monoclinic AgNiO6Si2 [C2/c]; r²SCAN; maximum atom-resolved spin moment: 1.740 μ_B
tetragonal La2MnO5Sr [I4/mcm]; PBE+U; maximum atom-resolved spin moment: 4.440 μ_B
tetragonal Ca2O6RuTi [I4/m], cell parameters taken from Sr2TiRuO6; GGA-PBE (remark: doubtful); maximum atom-resolved spin moment: 1.078 μ_B
hexagonal Br3CsV [P63/mmc], under biaxial strain of +3% in the (10-10) plane; GGA-PBE (remark: not the ground state); maximum atom-resolved spin moment: 3.171 μ_B [expt.: unstrained Br3CsV (CsNiCl3 type, P63/mmc): ordered moment = 1.8 μB (for V, extrapolated to 0 K, neutron diffraction)]
tetragonal FeO7Rb2V2 [P-421m]; r²SCAN; maximum atom-resolved spin moment: 3.610 μ_B
orthorhombic Fe2IrO6Sb [Cmc21]; PBE+U; maximum atom-resolved spin moment: 3.730 μ_B
triclinic CdO14P4V2 [P-1]; r²SCAN; maximum atom-resolved spin moment: 1.880 μ_B
cubic H6LiSrTi [F-43m], uniaxial strain ∥ [111]: -1%; GGA-PBEsol; maximum atom-resolved spin moment: 0.641 μ_B; elastic strain energy: 0.230 meV atom⁻¹; σ_uniaxial (tensile > 0): -0.404 GPa